[WC] (11-20)-oriented PdZnF6 surface (space group R-3, rhombohedral), 7.5 Å thick film: surface formation energy = 0.76 J/m2
[PBEsol+DMFT] Mn5Fe2 (space group C2/c, monoclinic): highest long-lived on-site d-electron moment in the paramagnetic (PM) phase = 0.355 Bohr magnetons, highest instantaneous on-site magnetic moment of the d electrons = 2.061 Bohr magnetons, m*/m_band = 1.480
[DFT-HSE06] Ni3CuAl4 (space group Pmmm), neutral Al vacancy (next to 4 Cu and 4 Ni), 32-atom cell: density of states within about 0.4 eV of the Fermi energy = 0.264 states/eV per atom
[r2SCAN+D3(BJ)] (11-20)-oriented RbHS surface (space group R3m, rhombohedral), 10.3 Å thick film: electron affinity (EA) = 1.26 eV
[DFT-r2SCAN] SrPO3F (space group P21/c, monoclinic), S-on-F substitution, 1/4 substitution: net spin magnetization integrated over the cell = 1 Bohr magnetons, highest spin magnetic moment among all atomic sites = 0.475 Bohr magnetons
[HSE06+D3(BJ)] NbMoS3Se (space group Cm, monoclinic), P-on-Se substitution (next to 3 Mo), 1/6 substitution: density of states within about 0.4 eV of the Fermi energy = 0.239 states/eV per atom, spin polarisation in the vicinity of the Fermi level = 25.21 %, net spin magnetization integrated over the cell = 1.069 Bohr magnetons, highest spin magnetic moment among all atomic sites = 0.274 Bohr magnetons
[rVV10] HfTiZr2Se2Te6 (space group P1, triclinic): density of states within about 0.4 eV of the Fermi energy = 0.365 states/eV per atom, mixing energy relative to HfZrSeTe3 and TiZrSeTe3 in the Cm structure = 2.583 meV/atom
[PBEsol+DMFT] rhombohedral MoB2: highest long-lived on-site d-electron moment in the paramagnetic (PM) phase = 0.085 Bohr magnetons, highest instantaneous on-site magnetic moment of the d electrons = 1.721 Bohr magnetons
[DFT-HSE06] Sc6AlN7 (space group R-3, rhombohedral), P-on-N substitution (next to 6 Sc), 1/14 substitution: substitution energy = 3.79 eV
[DFT-r2SCAN] VMoB2 (space group Pmc21, orthorhombic): S-wave velocity of the polycrystalline material = 5.419 km/s, Debye temperature from elastic constants = 837.5 K
[PET-OMat-S (machine-learned potential)] Cu2MnSiS4 (space group I-42m, tetragonal): B_0 = 80 GPa
[r2SCAN+rVV10] V6Mo5In (space group Immm, orthorhombic): volume per atom = 14.6 Å^3/atom
[SOGGA11] Zr5Rh2Pt (space group Fmmm, orthorhombic), Fe-on-Rh substitution, 1/8 substitution (remark: doubtful: it includes the strain energy of another functional's geometry): substitution energy = 1.09 eV
[DFT-PBEsol] La6Bi3SbTe2 (space group C2/m, monoclinic) (remark: doubtful: it relaxed to a cell whose proportions differ from the given one's by over 8%): density of states within about 0.4 eV of the Fermi energy = 0.407 states/eV per atom
[r2SCAN+SOC] (100)-oriented LaPt2B2C surface (space group I4/mmm, tetragonal), 7.7 Å thick film: work function Φ = 4.05 eV
[r2SCAN+rVV10] Ge3Te4 (space group R-3m), Pb substituting for Ge (site 1 of 2), 1 in 12: substitution energy = -0.22 eV